Computed values

1. CaZr(SO4)3 (R3c): r2SCAN maximum longitudinal piezoelectric stress coefficient 0.11 C/m2, magnitude of d_h 1.1 pC/N, max. thickness-mode k² 0.2 %, maximum thickness-shear-mode (TSM) coupling coefficient k² 0.2 %, maximum effective transverse piezoelectric stress constant of a clamped thin film 0.08 C/m2, largest piezoelectric energy harvesting (PEH) figure of merit 0.11 GPa
2. CuMgCoF6 (C2/c): r2SCAN+U per-axis rms displacement of Cu atoms from equilibrium at 0 K 0.041 Å, per-axis rms displacement of Mg atoms from equilibrium at 0 K 0.052 Å, per-axis rms displacement of Co atoms from equilibrium at 0 K 0.043 Å, per-axis rms displacement of F atoms from equilibrium at 0 K 0.061 Å
3. ZnO (P63mc): r2SCAN n_o 2.106, refractive index n_c (E ∥ c) 2.112; vs expt.: ZnO (hexagonal, P63mc): refractive index 2.0199 (at 589 nm, along c); ZnO (zincite, P63mc): refractive index 2.013 (single crystal, at 589 nm, in the basal plane, natural mineral, often Mn-bearing)
4. B1 Cu1 S2 (I4̄2d, #122), evaluated at temperature T = 300 K: r2SCAN median phonon MFP for thermal transport 220 nm, thermal-conductivity-weighted median phonon group velocity 3.8 km s⁻¹, τ_median of heat-conducting phonons 47 ps
5. Ag1 Au1 Cr2 Se4 (P6̄m2, #187): r2SCAN (remark: has imaginary modes) largest imaginary phonon frequency -23 cm⁻¹, max. phonon frequency 307 cm⁻¹
6. SnP2Se3S3 (R3), holes: HSE06 with spin–orbit coupling peak thermoelectric power factor per relaxation time at room temperature 20 ×10¹⁰ W/(m K² s), peak thermoelectric power factor per relaxation time at 600 K 32 ×10¹⁰ W/(m K² s), peak thermoelectric power factor per relaxation time at 900 K 35 ×10¹⁰ W/(m K² s)
7. Ag2 Ge1 Te4 Zn1 (I4̄, #82), electrons as charge carriers: HSE06 with spin–orbit coupling Seebeck coefficient α for a doping density of 1e+18/cm³ at 900 K -415 uV/K, Seebeck coefficient α for a doping density of 1e+19/cm³ at 900 K -373 uV/K, Seebeck coefficient α for a doping density of 1e+20/cm³ at 900 K -197 uV/K, Seebeck coefficient α for a doping density of 1e+21/cm³ at 900 K -75 uV/K
8. La2 O4 Zn1 (Pnma, #62), evaluated at temperature T = 300 K: r2SCAN κ_L along a in a single 100 nm grain 2.2 W m-1 K-1, b-axis lattice thermal conductivity of a single 100 nm grain 3.2 W m-1 K-1, lattice thermal conductivity κ_L of an individual 100 nm crystallite along the c axis 1.6 W m-1 K-1
9. Ni1 Se7 Ta2 (C2/m, #12), p-type transport: r2SCAN with spin–orbit coupling (remark: The undoped crystal's own electrons and holes change the coefficient by 10 μV/K or more up to 10²⁰ per cm³ at 300 K, up to 10²¹ at 600 K and up to 10²¹ at 900 K, and the second set's often at heavier doping and lower temperature too. Those values, of which some even have their sign reversed, hang on the overlap, and on giving electrons and holes the same relaxation time. r2SCAN can close a real gap. HSE06 gives these bands no gap) Seebeck coefficient α for a doping density of 1e+18/cm³ at room temperature -6 uV/K, Seebeck coefficient α for a doping density of 1e+19/cm³ at room temperature -6 uV/K, Seebeck coefficient α for a doping density of 1e+20/cm³ at room temperature -5 uV/K, Seebeck coefficient α for a doping density of 1e+21/cm³ at room temperature 28 uV/K
10. Ba1 Br1 Mn1 O2 (Cmcm, #63): r2SCAN+U per-axis rms displacement of Ba atoms from equilibrium at 0 K 0.039 Å, per-axis rms displacement of Mn atoms from equilibrium at 0 K 0.044 Å, per-axis rms displacement of O atoms from equilibrium at 0 K 0.060 Å, per-axis rms displacement of Br atoms from equilibrium at 0 K 0.052 Å
11. Cd4 S6 Si1 (Cc, #9), p-type transport: r2SCAN with spin–orbit coupling Seebeck coefficient α for a doping density of 1e+18/cm³ at room temperature 595 uV/K, Seebeck coefficient α for a doping density of 1e+19/cm³ at room temperature 399 uV/K, Seebeck coefficient α for a doping density of 1e+20/cm³ at room temperature 216 uV/K, Seebeck coefficient α for a doping density of 1e+21/cm³ at room temperature 87 uV/K
12. Hf2 La2 O5 S2 (I4/mmm, #139), p-type transport: r2SCAN with spin–orbit coupling max. power factor/τ (Seebeck magnitude ≥ 100 μV/K, T = 300 K) 5.9 ×10¹⁰ W/(m K² s)
13. Al1 Ni1 O4 Zn1 (C2/c, #15), evaluated at temperature T = 300 K: r2SCAN+U phonon frequency at which cumulative κ_lat reaches 50% of the total 87 cm⁻¹, phonon frequency at which cumulative κ_lat reaches 90% of the total 232 cm⁻¹
14. Fe1 Mn1 S2 (P4̄m2, #115), evaluated at temperature T = 300 K: r2SCAN+rVV10 median velocity of phonons carrying heat along the worst-conducting direction 1.1 km s⁻¹, median phonon lifetime (heat-carrying modes, minimum-κ direction) 25 ps
15. MgAl₂S₄ (magnesium thioaluminate) (Pnma, #62): r2SCAN average on-site IFC (Mg) 78 N/m, average on-site IFC (Al) 178 N/m, average on-site IFC (S) 152 N/m
16. Cd1 Cl5 Cs3 (I4/mcm, #140), electrons as charge carriers: HSE06 with spin–orbit coupling Seebeck coefficient α for a doping density of 1e+18/cm³ at room temperature -408 uV/K, Seebeck coefficient α for a doping density of 1e+19/cm³ at room temperature -217 uV/K, Seebeck coefficient α for a doping density of 1e+20/cm³ at room temperature -71 uV/K
17. ternesite (calcium silicosulfate), evaluated at temperature T = 300 K: r2SCAN median phonon MFP for thermal transport 3.7 nm, thermal-conductivity-weighted median phonon group velocity 2.3 km s⁻¹, τ_median of heat-conducting phonons 1.6 ps
18. Bi6 Ca4 O13 (Amm2, #38), electrons as charge carriers: HSE06 with spin–orbit coupling Seebeck coefficient α for a doping density of 1e+18/cm³ at 600 K -599 uV/K, Seebeck coefficient α for a doping density of 1e+19/cm³ at 600 K -401 uV/K, Seebeck coefficient α for a doping density of 1e+20/cm³ at 600 K -203 uV/K, Seebeck coefficient α for a doping density of 1e+21/cm³ at 600 K -37 uV/K
19. Hf1 Nb3 O6 (R3̄, #148), electrons as charge carriers: r2SCAN with spin–orbit coupling (remark: The undoped crystal's own electrons and holes change the coefficient by 10 μV/K or more up to 10¹⁸ per cm³ at 900 K, and the second set's often at heavier doping and lower temperature too. Those values hang on the gap, and on giving electrons and holes the same relaxation time. r2SCAN usually makes a gap too narrow. HSE06 gives these bands a gap of 2.00 eV; The electrons are so heavy that they may hop rather than move in bands, which the calculation assumes) Seebeck coefficient α for a doping density of 1e+18/cm³ at room temperature -745 uV/K, Seebeck coefficient α for a doping density of 1e+19/cm³ at room temperature -547 uV/K, Seebeck coefficient α for a doping density of 1e+20/cm³ at room temperature -348 uV/K, Seebeck coefficient α for a doping density of 1e+21/cm³ at room temperature -145 uV/K
20. zavaritskite (bismuthyl fluoride), p-type transport: HSE06 with spin–orbit coupling Seebeck coefficient α for a doping density of 1e+18/cm³ at 900 K 818 uV/K, Seebeck coefficient α for a doping density of 1e+19/cm³ at 900 K 620 uV/K, Seebeck coefficient α for a doping density of 1e+20/cm³ at 900 K 422 uV/K, Seebeck coefficient α for a doping density of 1e+21/cm³ at 900 K 228 uV/K
21. Ru3 Sn2 Ta2 (R3m, #160), evaluated at temperature T = 600 K: r2SCAN median phonon MFP for thermal transport 25 nm, thermal-conductivity-weighted median phonon group velocity 2.6 km s⁻¹, τ_median of heat-conducting phonons 8.0 ps
22. O8 Sn1 Zr3 (I4̄2m, #121), p-type transport: HSE06 with spin–orbit coupling Seebeck coefficient α for a doping density of 1e+18/cm³ at room temperature 680 uV/K, Seebeck coefficient α for a doping density of 1e+19/cm³ at room temperature 483 uV/K, Seebeck coefficient α for a doping density of 1e+20/cm³ at room temperature 295 uV/K, Seebeck coefficient α for a doping density of 1e+21/cm³ at room temperature 163 uV/K
23. BiScSe3 (R3m): r2SCAN and r2SCAN+rVV10 max. EO coefficient r_ij 17.0 pm/V, maximum electro-optic figure of merit n³r 396 pm/V, largest electro-optic n³r normalised to the permittivity along the field 35.7 pm/V
24. As2 Ba1 Zn2 (P3̄m1, #164), evaluated at temperature T = 300 K: r2SCAN a-axis phonon thermal conductivity κ_ph 4.6 W m-1 K-1, lattice thermal conductivity κ_l in the b direction 4.6 W m-1 K-1, κ_L,c 3.1 W m-1 K-1